Calculated properties

We ran DFT (r2SCAN) on Ca4Zn3 in R-3m and found that its unscreened plasma energy of free electrons is 2.97 eV, its least unscreened plasma energy over polarisations is 2.86 eV, its lowest plasmon is 9.62 eV, its plasmonic quality −ε1/ε2 at 633 nm is 1.2, its sunlight absorbed by an opaque piece is 30 % and its daylight through a 10 nm film is 53 %. When Mg1 Ti1 in P4/nmm is calculated with DFT (r2SCAN), the unscreened plasma energy of free electrons is 3.56 eV, the least unscreened plasma energy over polarisations is 2.61 eV, the lowest plasmon is 12.49 eV, the plasmonic quality −ε1/ε2 at 633 nm is 0.03, the sunlight absorbed by an opaque piece is 36 % and the daylight through a 10 nm film is 14 %. When ordered Sr₀.₂₅Ca₀.₇₅Ag in Pmm2 is calculated with DFT (r2SCAN), the unscreened plasma energy of free electrons is 4.29 eV, the least unscreened plasma energy over polarisations is 3.74 eV, the lowest plasmon is 8.21 eV, the plasmonic quality −ε1/ε2 at 633 nm is 1.1, the sunlight absorbed by an opaque piece is 30 % and the daylight through a 10 nm film is 44 %. When TmOs2Si2 in I4/mmm is calculated with DFT (r2SCAN), the unscreened plasma energy of free electrons is 4.76 eV, the least unscreened plasma energy over polarisations is 4.45 eV, the lowest plasmon is 21.33 eV, the plasmonic quality −ε1/ε2 at 633 nm is 0.07, the sunlight absorbed by an opaque piece is 47 % and the daylight through a 10 nm film is 47 %. We ran DFT (r2SCAN) on Mg2 Pd2 Si3 in C2/m and found that its unscreened plasma energy of free electrons is 5.61 eV, its least unscreened plasma energy over polarisations is 5.35 eV, its lowest plasmon is 17.46 eV, its plasmonic quality −ε1/ε2 at 633 nm is 0.00, its sunlight absorbed by an opaque piece is 39 % and its daylight through a 10 nm film is 22 %. When BaRhZnIn2 in P4/mmm is calculated with DFT (r2SCAN), the unscreened plasma energy of free electrons is 3.26 eV, the lowest plasmon is 11.30 eV, the sunlight absorbed by an opaque piece is 52 %, the daylight through a 10 nm film is 22 %, the width of hyperbolic range is 0.00 eV and the mean interband ε2 from 800 to 2500 nm is 11. When Al1 In3 La2 Zn4 in P4̄m2 is calculated with DFT (r2SCAN), the unscreened plasma energy of free electrons is 4.57 eV, the least unscreened plasma energy over polarisations is 3.97 eV, the lowest plasmon is 12.35 eV, the plasmonic quality −ε1/ε2 at 633 nm is 0.07, the sunlight absorbed by an opaque piece is 41 % and the daylight through a 10 nm film is 20 %. When Ru2 Y2 Zn1 in Immm is calculated with DFT (r2SCAN), the unscreened plasma energy of free electrons is 4.55 eV, the least unscreened plasma energy over polarisations is 3.46 eV, the lowest plasmon is 13.20 eV, the plasmonic quality −ε1/ε2 at 633 nm is 0.00, the sunlight absorbed by an opaque piece is 42 % and the daylight through a 10 nm film is 27 %.